At the PET-OMat-S (machine-learned potential) level, NZr (P6₃/mmc) shows a wavenumber of the lowest-lying optical phonon at the Brillouin zone centre (negative if imaginary) of 166.2 cm-1.
At the PET-OMat-S (machine-learned potential) level, IrNi₂RuSi₈ (P4/mmm) shows a wavenumber of the lowest-lying optical phonon at the Brillouin zone centre (negative if imaginary) of 109.5 cm-1.
At the PBE level, an atomically thin sheet of NbS₄Ti shows a wavenumber of the lowest-lying optical phonon at the Brillouin zone centre (negative if imaginary) of 84.49 cm-1.
At the PET-OMat-S (machine-learned potential) level, half-Heusler AsCoTi (F4̄3m) (at p = 10 GPa) shows a wavenumber of the lowest-lying optical phonon at the Brillouin zone centre (negative if imaginary) of 269.8 cm-1.
According to PET-OMat-S (machine-learned potential), BePb₄S₄Se (Cm) has a wavenumber of the lowest-lying optical phonon at the Brillouin zone centre (negative if imaginary) of 28.81 cm-1.
At the LDA level, a sheet of MoSSe (+2% biaxial strain in its plane) shows a wavenumber of the lowest-lying optical phonon at the Brillouin zone centre (negative if imaginary) of 127.0 cm-1.
At the MACE-MPA-0 (machine-learned potential) level, Ge₃N₈Si₂Sn (Pm) shows a wavenumber of the lowest-lying optical phonon at the Brillouin zone centre (negative if imaginary) of 82.57 cm-1.
According to MEAM (force field), Fe2CoNi (Pmma) has a wavenumber of the lowest-lying optical phonon at the Brillouin zone centre (negative if imaginary) of -36.51 cm-1.
At the SevenNet-0 (machine-learned potential) level, Ag₂NiSn (Pmmn) shows a wavenumber of the lowest-lying optical phonon at the Brillouin zone centre (negative if imaginary) of 16.85 cm-1.
At the PBE level, gray As (R3̄m) shows a wavenumber of the lowest-lying optical phonon at the Brillouin zone centre (negative if imaginary) of 178.9 cm-1.
According to PET-OMat-S+D3(BJ) (machine-learned potential), Cd₃S₃SeZn (R3m) ((101̄0) in-plane biaxial strain of +1.6%) has a wavenumber of the lowest-lying optical phonon at the Brillouin zone centre (negative if imaginary) of 47.72 cm-1.
According to PBE, Al₂GaN₄Sc (Pm) has a wavenumber of the lowest-lying optical phonon at the Brillouin zone centre (negative if imaginary) of 147.1 cm-1, a mean electronic dielectric constant ε∞ of 5.549 and a static refractive index n(0) averaged over directions of 2.356.
At the PET-OMat-S (machine-learned potential) level, tiemannite (HgSe) ((001) in-plane biaxial strain of +2.4%) shows a wavenumber of the lowest-lying optical phonon at the Brillouin zone centre (negative if imaginary) of 105.8 cm-1.
According to RPBE, GaSb (I4̄m2) (uniaxial [110] strain of -2.25%) has a wavenumber of the lowest-lying optical phonon at the Brillouin zone centre (negative if imaginary) of 46.52 cm-1.
According to PBE, NiW (P4/mmm) ((001) in-plane biaxial strain of -2.4%) has a wavenumber of the lowest-lying optical phonon at the Brillouin zone centre (negative if imaginary) of 178.0 cm-1.
At the PET-MAD-S 1.6 (machine-learned potential) level, WO3 (Pm-3m) (+3% uniaxial strain along [111]) shows a wavenumber of the lowest-lying optical phonon at the Brillouin zone centre (negative if imaginary) of -261.1 cm-1.
According to SevenNet-l3i5 (machine-learned potential), KLaO₆Zr₂ (Pmm2) has a wavenumber of the lowest-lying optical phonon at the Brillouin zone centre (negative if imaginary) of 44.03 cm-1.
According to r²SCAN, BaAg2Se2 (I4/mmm) (+2% biaxial strain in the (001) plane) has a wavenumber of the lowest-lying optical phonon at the Brillouin zone centre (negative if imaginary) of 47.04 cm-1.
At the GFN1-xTB (tight binding) level, GeSi₅ (I4̄m2) ((001) in-plane biaxial strain of -1.5%) shows a wavenumber of the lowest-lying optical phonon at the Brillouin zone centre (negative if imaginary) of 93.46 cm-1.
At the PBEsol level, C₄Si₃W (P3m1) shows a wavenumber of the lowest-lying optical phonon at the Brillouin zone centre (negative if imaginary) of 49.83 cm-1.
At the PET-OMat-S (machine-learned potential) level, tetragonal HfO₂ (uniaxial [001] strain of +2%) shows a wavenumber of the lowest-lying optical phonon at the Brillouin zone centre (negative if imaginary) of 41.91 cm-1.
According to CHGNet 0.3.0 (machine-learned potential), GeSi₃ (P3m1) ((0001) in-plane biaxial strain of +3%) has a wavenumber of the lowest-lying optical phonon at the Brillouin zone centre (negative if imaginary) of 61.71 cm-1.
At the PET-OMat-S (machine-learned potential) level, Y2Al5GaN8 (P4/mmm) shows a wavenumber of the lowest-lying optical phonon at the Brillouin zone centre (negative if imaginary) of -243.4 cm-1.
In experiments on unstrained ITl (Cmcm), the electronic permittivity is 7.7 (square of refractive index, labelled sodium D line). At the PBE level, rock-salt ITl ((001) in-plane biaxial strain of -0.5%) shows a wavenumber of the lowest-lying optical phonon at the Brillouin zone centre (negative if imaginary) of 40.86 cm-1 and a mean electronic dielectric constant ε∞ of 5.574.
At the EAM (force field) level, CoAgAl2 (P3m1) (remark: doubtful: it relaxed to a cell whose proportions differ from the given one's by over 8%) shows a wavenumber of the lowest-lying optical phonon at the Brillouin zone centre (negative if imaginary) of 23.92 cm-1.
According to PET-OMat-S+D3(BJ) (machine-learned potential), tetragonal O₂Zr (at p = 5 GPa) has a wavenumber of the lowest-lying optical phonon at the Brillouin zone centre (negative if imaginary) of 137.3 cm-1.
According to r²SCAN, AlAs₂Ga₂P (P3m1) (+1.5% biaxial strain in (112̄0), no Poisson relaxation) has a wavenumber of the lowest-lying optical phonon at the Brillouin zone centre (negative if imaginary) of 61.88 cm-1.
According to PBE+D3(BJ), CdSnPBi (R3m) has a wavenumber of the lowest-lying optical phonon at the Brillouin zone centre (negative if imaginary) of 34.81 cm-1.
According to SevenNet-0 (machine-learned potential), TaFe2 (Fd-3m) has a wavenumber of the lowest-lying optical phonon at the Brillouin zone centre (negative if imaginary) of 83.63 cm-1.
According to RPBE, AlBi₂Ga (P4̄m2) has a wavenumber of the lowest-lying optical phonon at the Brillouin zone centre (negative if imaginary) of 38.09 cm-1.
At the GFN1-xTB (tight binding) level, 2H-Se₂W (P6₃/mmc) (uniaxial [112̄0] strain of +1%) shows a wavenumber of the lowest-lying optical phonon at the Brillouin zone centre (negative if imaginary) of 22.65 cm-1.
According to r²SCAN, Ga₃Y (Pm3̄m) has a wavenumber of the lowest-lying optical phonon at the Brillouin zone centre (negative if imaginary) of 81.14 cm-1.